Computed values

DFT (r2SCAN) predicts that SrI2O6 [P-1] has a VB1–VB2 splitting of 0.02 eV.